Computed values

Formula  Space group  Functional  Result
Rb2TeI6  Fm-3m  PBEsol  frequency of the lowest Γ-point optical mode (negative values denote imaginary frequencies) -27.02 cm⁻¹
rhombohedral lanthanum cobalt nickel sulfide (La2CoNiS6)  No. 148  PBE  mean atomic volume 18.8 Å³ per atom